DFT results

At the r2SCAN+U level, CoSb2O6 (space group P-31m) shows a main component Vzz of the EFG tensor at Co of 8.53 ×10²¹ V/m², an electric field gradient asymmetry η at the cobalt nucleus of 0.00, an absolute value of the nuclear quadrupole coupling constant of cobalt of 86.6 MHz, a highest Co NQR frequency of 18.6 MHz, a main component Vzz of the EFG tensor at Sb of 6.24 ×10²¹ V/m² and an electric field gradient asymmetry η at the antimony nucleus of 0.00.